First-principles data

compound	space group	functional	result
tetragonal FePd12Ag3	No. 123	DFT (r2SCAN)	mean Bader effective charge Q_B of Fe 0.88 e; mean Bader effective charge Q_B of Pd -0.11 e; mean Bader effective charge Q_B of Ag 0.16 e
monoclinic In3SbTe6	No. 11	r2SCAN+rVV10	mean Bader effective charge Q_B of In 0.84 e; mean Bader effective charge Q_B of Sb 0.55 e; mean Bader effective charge Q_B of Te -0.51 e
cubic CaDyReH6	No. 216	DFT (r2SCAN)	mean Bader effective charge Q_B of Ca 1.46 e; mean Bader effective charge Q_B of Dy 1.83 e; mean Bader effective charge Q_B of Re -0.01 e; mean Bader effective charge Q_B of H -0.55 e
monoclinic Ba2Ag2Te3	No. 12	r2SCAN+rVV10	mean Bader effective charge Q_B of Ag 0.11 e; mean Bader effective charge Q_B of Ba 1.38 e; mean Bader effective charge Q_B of Te -1.00 e
triclinic C2H10Ga2Ge4N2O12	No. 2	r2SCAN+rVV10	mean Bader effective charge Q_B of N -1.17 e; mean Bader effective charge Q_B of H 0.34 e; mean Bader effective charge Q_B of Ga 1.98 e; mean Bader effective charge Q_B of Ge 2.50 e; mean Bader effective charge Q_B of C 0.30 e; mean Bader effective charge Q_B of O -1.30 e
orthorhombic IrGa2	No. 62	DFT (r2SCAN)	mean Bader effective charge Q_B of Ir -1.17 e; mean Bader effective charge Q_B of Ga 0.58 e
Pd9Sb2Te	P4/mmm	DFT (r2SCAN)	mean Bader effective charge Q_B of Pd -0.17 e; mean Bader effective charge Q_B of Sb 0.67 e; mean Bader effective charge Q_B of Te 0.16 e
K2Fe2NpO6	Cm	r2SCAN+U	mean Bader effective charge Q_B of K 0.85 e; mean Bader effective charge Q_B of Fe 1.46 e; mean Bader effective charge Q_B of Np 2.73 e; mean Bader effective charge Q_B of O -1.23 e
PtP2S6	C2	r2SCAN+rVV10	mean Bader effective charge Q_B of Pt 0.53 e; mean Bader effective charge Q_B of P 1.25 e; mean Bader effective charge Q_B of S -0.50 e
monoclinic Zr3BiTe	No. 11	r2SCAN+rVV10	mean Bader effective charge Q_B of Zr 0.86 e; mean Bader effective charge Q_B of Bi -1.34 e; mean Bader effective charge Q_B of Te -1.23 e
trigonal HfPt3Zn2	No. 164	DFT (r2SCAN)	mean Bader effective charge Q_B of Hf 1.95 e; mean Bader effective charge Q_B of Pt -1.04 e; mean Bader effective charge Q_B of Zn 0.58 e
TaO(PO4)	Pnma	DFT (r2SCAN)	mean Bader effective charge Q_B of Ta 3.16 e; mean Bader effective charge Q_B of P 3.94 e; mean Bader effective charge Q_B of O -1.42 e
triclinic C12H12AgCuN3O7	No. 2	r2SCAN+rVV10	mean Bader effective charge Q_B of Ag 0.74 e; mean Bader effective charge Q_B of Cu 1.26 e; mean Bader effective charge Q_B of C 0.45 e; mean Bader effective charge Q_B of O -0.93 e; mean Bader effective charge Q_B of N -0.60 e; mean Bader effective charge Q_B of H 0.08 e
monoclinic Y8Zn2In	No. 12	DFT (r2SCAN)	mean Bader effective charge Q_B of Y 0.82 e; mean Bader effective charge Q_B of Zn -2.14 e; mean Bader effective charge Q_B of In -2.26 e
monoclinic AuSbSe	No. 7	r2SCAN+rVV10	mean Bader effective charge Q_B of Au -0.28 e; mean Bader effective charge Q_B of Sb 0.69 e; mean Bader effective charge Q_B of Se -0.41 e
triclinic CaZn3V4O12	No. 2	r2SCAN+U	mean Bader effective charge Q_B of Ca 1.61 e; mean Bader effective charge Q_B of Zn 1.38 e; mean Bader effective charge Q_B of V 2.22 e; mean Bader effective charge Q_B of O -1.22 e